Simulation summary

Compound & Case & Functional & Remark & Transition level above valence band of Si0.75Ge0.25 (0/-1) [eV] \\
\hline
a Si dangling bond (backed by three Si) with B in place of the Si near the interface of SiO2 on Si0.75Ge0.25(001) strained to Si & 0.8 Å into the Si0.75Ge0.25 from interface 2 & HISS & one site in one model; the same calculation in HSE06 missed its lab check & 0.85 \\